DFT results

Compound & Symmetry & System & Theory & Remark & Result \\
\hline
rutile modification of TiO2 & - & (111) film strained to take up 25% of its lattice mismatch with IrO2, single-domain C2/m phase, ideal rutile frame with a ≤ b, at 0 K and constant strain & GGA-PBEsol & the same calculation in r2SCAN+rVV10 missed its lab check; its symmetry isn't settled; undoped rutile TiO2 comes out much too soft & smallest eigenvalue of the static dielectric tensor 205; intermediate principal static dielectric constant 229; largest principal static dielectric constant 700 \\
Al3Sc & Pm-3m & In on Sc's site & LAK + defect scattering theory & not checked against measurements & dρ_0/dc (c → 0) 16.0 μΩ cm per at.% \\